Compound, Case, Method, Remark, Result
SiO2 on Si(001) (model 4), mean line of the regular Si atoms inside the Si in a stack, PBEsol ΔSCF on HSE06 geometries, one small model of the interface, "EB(Si 2p) relative to E_VBM(Si), calibrated to one measured peak 99.65 eV"
epi-GaP on (001) Si with no strain relaxation, mean line of the regular Si atoms inside the Si in a stack, PBEsol ΔSCF on HSE06 geometries, one small model of the interface, "EB(Si 2p) relative to E_VBM(Si), calibrated to one measured peak 99.57 eV"
amorphous HfO2 between TiN(001) electrodes with 5.2 more O per nm², added Si atom (bonded to 2 O at 1.66 to 1.68 Å and 2 N at 1.74 to 1.77 Å; 0.9 Å outside the electrode's outer plane) at Si on Ti's site (0.9 Å outside the electrode's outer plane) in a stack, r²SCAN ΔSCF, "atoms' shifts narrowly missed their lab check; one small model of the interface; the stack has a lower, rebuilt form; includes a wider rearrangement of the stack; atoms move off their sites; the oxide's binding energies are probably too high", "Si 2p binding energy relative to the Fermi level, calibrated to one measured line 101.51 eV"
amorphous SiO2 sandwiched between Ru(0001) electrodes with 1.1 additional O atoms/nm², Si atom (bonded to 3 O at 1.62 to 1.67 Å and 1 Si at 2.49 Å; 1.3 Å from the defect's centre; 2.9 Å into the amorphous SiO2 from the electrode's outer plane) at an O vacancy (3.8 Å into the amorphous SiO2 from the electrode's outer plane) in a stack, r²SCAN ΔSCF, atoms' shifts narrowly missed their lab check; one small model of the interface; the oxide's binding energies are probably too high, "Si 2p binding energy relative to the Fermi level, calibrated to one measured line 101.52 eV"
HfO2/SiO2 on Si0.5Ge0.5(001) strained to Si, mean line of the regular Si atoms inside the Si0.5Ge0.5 in a stack, r²SCAN ΔSCF on HSE06 geometries, one small model of the interface; the alloy is an ordered stand-in, "Si 2p line position on the binding-energy scale (Si0.5Ge0.5 VBM at zero, calibrated to one measured line) 99.80 eV"
amorphous Al2O3 on an amorphous InGaZnO4 substrate, added Si atom (bonded to 4 O at 1.60 to 1.68 Å; 2.2 Å into the amorphous InGaZnO4 from the interface) at Si on Ga's site with added H (charge +2; 2.2 Å into the amorphous InGaZnO4 from the interface) in a stack, HSE06 ΔSCF, atoms' shifts narrowly missed their lab check; one small model of the interface; includes a wider rearrangement of the stack, ECL(Si 2p) − E_VBM(a-InGaZnO4) on a binding-energy scale calibrated to one measured line 99.89 eV
HfO2/SiO2 on Si(001), mean line of the regular Si atoms inside the Si in a stack, HSE06 ΔSCF, one small model of the interface, "EB(Si 2p) relative to E_VBM(Si), calibrated to one measured peak 99.13 eV"
SiO2 on Si3N4 (model 2), mean line of the regular Si atoms inside the amorphous SiO2 in a stack, r²SCAN ΔSCF on HSE06 geometries, one small model of the interface; includes this model's interface dipole, ECL(Si 2p) − E_VBM(a-Si3N4) on a binding-energy scale calibrated to one measured line 103.00 eV
TaN(001)/a-SiO2/TaN(001) stack with 4.0 extra O atoms per nm², Si atom (bonded to 4 O at 1.59 to 1.67 Å; 5.4 Å into the amorphous SiO2 from the electrode's outer plane) in a stack, LAK ΔSCF on r²SCAN geometries, atoms' shifts narrowly missed their lab check; one small model of the interface; the oxide's binding energies are probably too high, "Si 2p binding energy relative to the Fermi level, calibrated to one measured line 103.53 eV"
TiN(001)/a-HfO2/a-SiO2/TiN(001) with 1.7 nm⁻² of excess O, Si atom (bonded to 4 O at 1.60 to 1.68 Å; 3.1 Å into the amorphous SiO2 from the electrode's outer plane) in a stack, r²SCAN ΔSCF, atoms' shifts narrowly missed their lab check; one small model of the interface; the oxide's binding energies are probably too high, "Si 2p binding energy relative to the Fermi level, calibrated to one measured line 103.38 eV"
Si3N4 on (001) silicon, mean line of the regular Si atoms inside the amorphous Si3N4 in a stack, r²SCAN ΔSCF on HSE06 geometries, one small model of the interface; includes this model's interface dipole, "EB(Si 2p) relative to E_VBM(Si), calibrated to one measured peak 101.97 eV"